First-principles data

At the r²SCAN+rVV10 level, LiBiO3 (#52) shows a calculated density of 7.29 g/cc, a decomposition energy ΔE_d (compound minus competing phases) of 15 meV/atom and a cohesive energy of the solid of 3.93 eV/atom.
According to r2SCAN, ordered CaTe0.2S0.8 (#166) has a calculated density of 3.06 g/cc, a decomposition energy ΔE_d (compound minus competing phases) of 34 meV/atom and a cohesive energy of the solid of 4.77 eV/atom.
At the r2SCAN level, L10 PtHg shows a calculated density of 18.67 g/cc, a decomposition energy ΔE_d (compound minus competing phases) of 84 meV/atom, a cohesive energy of the solid of 3.08 eV/atom and a Fermi-level density of states of 0.24 per eV per atom.
At the r2SCAN level, Ba3Ru2O9 (R-3c) shows a calculated density of 6.26 g/cc, a decomposition energy ΔE_d (compound minus competing phases) of -18 meV/atom, a cohesive energy of the solid of 5.20 eV/atom and a Fermi-level density of states of 0.48 per eV per atom.
At the r²SCAN+rVV10 level, Li4Sn (#87) shows a calculated density of 2.69 g/cc, a decomposition energy ΔE_d (compound minus competing phases) of 17 meV/atom, a cohesive energy of the solid of 2.37 eV/atom and a Fermi-level density of states of 0.14 per eV per atom.
According to r²SCAN+rVV10, Na2LiBa4AgTe4F4 (#115) has a calculated density of 5.43 g/cc, a decomposition energy ΔE_d (compound minus competing phases) of 118 meV/atom and a cohesive energy of the solid of 4.22 eV/atom.
At the r²SCAN+U level, Li5Ni2Co3O10 (#2) shows a calculated density of 4.92 g/cc and a decomposition energy ΔE_d (compound minus competing phases) of 32 meV/atom.
According to r2SCAN, FeCo2P3 (Pnma) has a calculated density of 6.60 g/cc, a decomposition energy ΔE_d (compound minus competing phases) of -4 meV/atom, a cohesive energy of the solid of 4.54 eV/atom and a Fermi-level density of states of 0.25 per eV per atom.
At the r2SCAN level, W4CoNiB4 (#47) shows a calculated density of 14.59 g/cc, a decomposition energy ΔE_d (compound minus competing phases) of 1 meV/atom, a cohesive energy of the solid of 7.04 eV/atom and a Fermi-level density of states of 0.39 per eV per atom.
According to r2SCAN, Sc2Th2O7 (#227) has a calculated density of 7.41 g/cc, a decomposition energy ΔE_d (compound minus competing phases) of 155 meV/atom and a cohesive energy of the solid of 7.51 eV/atom.
At the r2SCAN level, K6MgO4 (P63mc) shows a calculated density of 2.64 g/cc, a decomposition energy ΔE_d (compound minus competing phases) of -16 meV/atom and a cohesive energy of the solid of 3.16 eV/atom.
According to r2SCAN, MgPdUO6 (#149) has a calculated density of 7.11 g/cc, a decomposition energy ΔE_d (compound minus competing phases) of 84 meV/atom and a cohesive energy of the solid of 5.37 eV/atom.